With DD-PBE0, we obtain for substitutional N at the O site in low-density amorphous InGaZnO4 (ρ = 5.53 g/cm³) (host O site with Zn/Ga/In/In neighbours originally at 1.82/1.90/2.21/2.49 Å) (remark: a learned potential made the glass; not checked against measurements, and a related check on crystals missed; a single hole may be bound too weakly; one site in one model) an effective U of the defect of 0.75 eV. Calculations on H_i near the SiO2/4H-SiC(1-100) interface (5.6 Å from interface 2 in a-SiO2, bonded to 1 O for q = +1 and to 1 Si for q = -1) with r2SCAN (remark: one site in one model; the H stays a proton, with its electrons on the stack's own atoms; the same calculation in HSE06 missed its lab check) yield an effective correlation energy U_eff at charge state 0 of -1.08 eV.